{"formula": "Al5Mo", "sg": "P6322", "xc": "TPSS", "calculated band-gap energy [eV]": 0.00}
{"formula": "La6Zn4AlSi", "sg": "I4/mmm", "xc": "AM05", "DOS within ~0.4 eV of EF [states/eV per atom]": 0.832}
{"formula": "Ru2Ga3", "sg": "I4/mmm", "xc": "r2SCAN+SOC", "cell volume per atom [A^3/atom]": 13.8}
{"formula": "B2NP", "sg": "R3m", "case": "+4.5% equibiaxial strain in (10-10)", "xc": "DFT (PBEsol)", "remark": "without LO-TO splitting", "ω_max(Γ) [1/cm]": 874}
{"formula": "TiAg2K2Se4", "sg": "C222", "xc": "DD-r2SCANH+SOC", "calculated direct band gap [eV]": 2.930}
{"formula": "Mg2La2Ag3AuIn2", "sg": "C2", "case": "on the lattice of Mg2La2Ag3AuAl2", "xc": "SevenNet-0 (machine-learned potential)", "remark": "without LO-TO splitting", "ω_max(Γ) [1/cm]": 236}
{"formula": "TaTi2Si2", "sg": "P4/mbm", "xc": "HSE06 hybrid DFT", "C33 [GPa]": 224.4, "C44 [GPa]": 135.7, "Poisson's ratio (Voigt–Reuss–Hill average)": 0.229, "longitudinal wave velocity of the polycrystalline aggregate [km/s]": 6.821, "transverse elastic wave velocity in the polycrystal [km/s]": 4.042, "θD from elastic constants [K]": 539.5}
{"formula": "Cd2MgTe3", "sg": "Cc", "xc": "HISS+SOC", "calculated band-gap energy [eV]": 2.16}
{"formula": "RuLiF6", "sg": "P312", "case": "+2% equibiaxial strain in (11-20)", "xc": "HSE06 hybrid DFT", "out-of-plane strain normal to (11-20) [%]": -1.070}
{"formula": "IrTaGe", "sg": "F-43m", "case": "+0.8% equibiaxial strain in (110)", "xc": "DD-PBE0", "calculated direct band gap [eV]": 1.857}
{"formula": "HgNa2SiS4", "sg": "I-42m", "xc": "HISS", "calculated direct band gap [eV]": 3.428}
{"formula": "InBa3O", "sg": "Pm-3m", "xc": "LDA+U", "DOS within ~0.2 eV of EF [states/eV per atom]": 0.902, "polycrystalline shear modulus in the Voigt-Reuss-Hill approximation [GPa]": 18.60, "Young's modulus (Voigt–Reuss–Hill average) [GPa]": 48.46, "C11 [GPa]": 66.10, "C12 [GPa]": 28.38, "C44 [GPa]": 18.43}
{"formula": "HfTiS4", "sg": "P-6m2", "xc": "HSE06+D3(BJ)", "remark": "without LO-TO splitting", "ω_max(Γ) [1/cm]": 401}
{"formula": "CuCo2SrO4", "sg": "P4/mmm", "xc": "optB88-vdW+U", "magnetization M [μ_B/atom]": 0.87}
{"formula": "Sn3CaTe4", "sg": "Pm-3m", "xc": "r2SCAN meta-GGA", "polycrystalline shear modulus in the Voigt-Reuss-Hill approximation [GPa]": 26.23, "Young's modulus (Voigt–Reuss–Hill average) [GPa]": 65.70, "ω_max(Γ) of the simulation cell [1/cm]": 168.1, "Poisson's ratio (Voigt–Reuss–Hill average)": 0.252, "longitudinal wave velocity of the polycrystalline aggregate [km/s]": 3.699, "transverse elastic wave velocity in the polycrystal [km/s]": 2.129}
{"formula": "Al2Ga2As3Sb", "sg": "Fmm2", "xc": "MACE-MPA-0 (machine-learned potential)", "θD from elastic constants [K]": 293.3}
{"formula": "CuRhMo", "sg": "Imm2", "xc": "HSE06 hybrid DFT", "bulk elastic modulus [GPa]": 253}
{"formula": "Rb2BaSnI6", "sg": "R3", "xc": "r2SCAN meta-GGA", "effective mass of electrons [m_e]": 0.74}
{"formula": "PtCo3N", "sg": "Pm-3m", "xc": "PET-OMat-S (machine-learned potential)", "longitudinal wave velocity of the polycrystalline aggregate [km/s]": 5.505, "transverse elastic wave velocity in the polycrystal [km/s]": 2.985, "θD from elastic constants [K]": 446.1}
{"formula": "Al4Si4AsP3", "sg": "Cm", "xc": "SOGGA", "directionally averaged hole effective mass (harmonic mean) [m_e]": 0.270}
{"formula": "Nb2Ta3CN4", "sg": "P3m1", "xc": "r2SCAN meta-GGA", "formation energy from the elements [eV/atom]": -1.14}
{"formula": "InZnAgMn", "sg": "P4mm", "case": "-1.5% [110] uniaxial strain", "xc": "r2SCAN meta-GGA", "DOS within ~0.2 eV of EF [states/eV per atom]": 0.387, "average Fermi velocity [10⁵ m/s]": 5.924, "largest single-site spin moment (m_max) [μ_B]": 3.752, "uniaxial tensile stress (negative in compression) [GPa]": -1.500}
{"formula": "Ti2Nb2CN3", "sg": "Amm2", "xc": "MACE-MPA-0 (machine-learned potential)", "bulk elastic modulus [GPa]": 295}
{"formula": "iron disilicide", "sg": "P42/mnm", "case": "fixed FeGe2 cell", "xc": "r2SCAN meta-GGA", "remark": "without LO-TO splitting", "ω_max(Γ) [1/cm]": 427}
{"formula": "scheelite calcium wolframate", "case": "+1% [001] uniaxial strain", "xc": "HSE06 hybrid DFT", "calculated direct band gap [eV]": 5.833, "strain-induced change in total energy [meV atom⁻¹]": 0.411, "uniaxial tensile stress (negative in compression) [GPa]": 0.980}
{"formula": "K2Na2SSe", "sg": "P4mm", "xc": "r2SCAN+rVV10", "cell volume per atom [A^3/atom]": 28.3}
{"formula": "GaIn4P2As3", "sg": "R3m", "xc": "r2SCAN meta-GGA", "ρ [g cm⁻³]": 5.161, "average nearest-neighbour interatomic distance [Å]": 2.540, "cell length a [Å]": 4.200, "lattice parameter c [Å]": 51.54, "mean bond length between the Ga site and its 4 nearest neighbours [Å]": 2.516}
{"formula": "YNiAgZn", "sg": "R3m", "xc": "SevenNet-l3i5 (machine-learned potential)", "C44 [GPa]": 32.13, "Poisson's ratio (Voigt–Reuss–Hill average)": 0.362, "longitudinal wave velocity of the polycrystalline aggregate [km/s]": 3.954, "transverse elastic wave velocity in the polycrystal [km/s]": 1.841, "θD from elastic constants [K]": 232.6}
{"formula": "NbRh5", "sg": "Cmmm", "case": "+1.2% biaxial strain in the (001) plane", "xc": "DFT-LDA", "DOS within ~0.2 eV of EF [states/eV per atom]": 0.873}
{"formula": "δ′-niobium(III) nitride", "sg": "P63/mmc", "case": "+0.8% [0001] uniaxial strain", "xc": "HSE12", "softest optical mode frequency at q = 0 (negative if unstable) [1/cm]": 179.6}
{"formula": "Sc3Cu3SiSe8", "sg": "P-4", "xc": "optPBE-vdW", "formation energy from the elements [eV/atom]": -0.87}
{"formula": "Sr2AlO3H", "sg": "I4mm", "case": "+3% biaxial strain in the (110) plane", "xc": "DFT (PBEsol)", "remark": "without LO-TO splitting", "ω_max(Γ) [1/cm]": 852}